DFT results

RuIrNi4Al2C (P4/mmm) | PBEsol+DMFT | largest screened d-shell local moment in the paramagnetic phase 0.149 μ_B | largest instantaneous d-shell magnetic moment 1.486 μ_B | QP mass enhancement 1.320
NbAgCu4 (F-43m) | PBEsol+DMFT | largest screened d-shell local moment in the paramagnetic phase 0.250 μ_B | largest instantaneous d-shell magnetic moment 1.855 μ_B | QP mass enhancement 1.125
PbNiAg2O4 (P2/m) | PBEsol+DMFT (remark: not the ground state) | largest screened d-shell local moment in the paramagnetic phase 1.861 μ_B | largest instantaneous d-shell magnetic moment 1.904 μ_B
Mn5Pt (Cmmm) | PBEsol+DMFT | largest screened d-shell local moment in the paramagnetic phase 3.600 μ_B | largest instantaneous d-shell magnetic moment 3.749 μ_B
V2CsS2O (P4/mmm) | PBEsol+DMFT | largest screened d-shell local moment in the paramagnetic phase 2.143 μ_B | largest instantaneous d-shell magnetic moment 2.494 μ_B
Ir2FeCr (Pmmm) | PBEsol+DMFT | largest screened d-shell local moment in the paramagnetic phase 2.067 μ_B | largest instantaneous d-shell magnetic moment 2.531 μ_B
Al4CoSc2Ge2 (I4/mmm) | PBEsol+DMFT | largest screened d-shell local moment in the paramagnetic phase 0.034 μ_B | largest instantaneous d-shell magnetic moment 1.280 μ_B | QP mass enhancement 1.039
Ni3Te4 (R-3m) | PBEsol+DMFT | largest screened d-shell local moment in the paramagnetic phase 0.145 μ_B | largest instantaneous d-shell magnetic moment 1.010 μ_B | QP mass enhancement 1.297
Ni4RhFe (Amm2), +2% (001) biaxial strain, out-of-plane dimension fixed | PBEsol+DMFT | largest screened d-shell local moment in the paramagnetic phase 2.658 μ_B | largest instantaneous d-shell magnetic moment 2.855 μ_B
GaMn2Ta (P4/mmm) | PBEsol+DMFT | largest screened d-shell local moment in the paramagnetic phase 0.974 μ_B | largest instantaneous d-shell magnetic moment 2.106 μ_B | QP mass enhancement 2.246
Pd5Co3 (P4/mmm) | PBEsol+DMFT | largest screened d-shell local moment in the paramagnetic phase 1.848 μ_B | largest instantaneous d-shell magnetic moment 1.982 μ_B
A15 V3Au (Pm-3n), -0.75% biaxial strain in the (111) plane | PBEsol+DMFT | largest screened d-shell local moment in the paramagnetic phase 0.522 μ_B | largest instantaneous d-shell magnetic moment 1.990 μ_B | QP mass enhancement 1.516
MoWO5 (Pmma) | PBEsol+DMFT | largest screened d-shell local moment in the paramagnetic phase 0.337 μ_B | largest instantaneous d-shell magnetic moment 1.666 μ_B | QP mass enhancement 1.220
ZnFe2O4 (Imma) | PBEsol+DMFT | largest screened d-shell local moment in the paramagnetic phase 4.720 μ_B | largest instantaneous d-shell magnetic moment 4.746 μ_B
Co2As (I4/mmm) | PBEsol+DMFT | largest screened d-shell local moment in the paramagnetic phase 0.158 μ_B | largest instantaneous d-shell magnetic moment 1.402 μ_B | QP mass enhancement 1.524
Co3PtFe2Re4 (P4mm) | PBEsol+DMFT | largest screened d-shell local moment in the paramagnetic phase 1.635 μ_B | largest instantaneous d-shell magnetic moment 2.209 μ_B
Nb2TaCr2N5 (P1) | PBEsol+DMFT | largest screened d-shell local moment in the paramagnetic phase 2.441 μ_B | largest instantaneous d-shell magnetic moment 2.775 μ_B
NaRhS2 (R-3m) | PBEsol+DMFT | largest screened d-shell local moment in the paramagnetic phase 0.000 μ_B | largest instantaneous d-shell magnetic moment 1.157 μ_B
ZnNi6Ge (P-6m2) | PBEsol+DMFT | largest screened d-shell local moment in the paramagnetic phase 0.163 μ_B | largest instantaneous d-shell magnetic moment 0.997 μ_B | QP mass enhancement 1.748
GaV6N (R-3) | PBEsol+DMFT | largest screened d-shell local moment in the paramagnetic phase 0.272 μ_B | largest instantaneous d-shell magnetic moment 1.894 μ_B | QP mass enhancement 1.386
cubic perovskite MoBaO3 (Pm-3m) | PBEsol+DMFT | largest screened d-shell local moment in the paramagnetic phase 0.590 μ_B | largest instantaneous d-shell magnetic moment 1.803 μ_B | QP mass enhancement 1.599
Ca4RuO6 (R-3c) | PBEsol+DMFT | largest screened d-shell local moment in the paramagnetic phase 1.681 μ_B | largest instantaneous d-shell magnetic moment 2.044 μ_B
NbO (P4/nmm), same cell size and shape as VO | PBEsol+DMFT | largest screened d-shell local moment in the paramagnetic phase 0.078 μ_B | largest instantaneous d-shell magnetic moment 1.518 μ_B | QP mass enhancement 1.086
FePtPdMn (I-4m2) | PBEsol+DMFT (remark: not the ground state) | largest screened d-shell local moment in the paramagnetic phase 3.794 μ_B | largest instantaneous d-shell magnetic moment 3.917 μ_B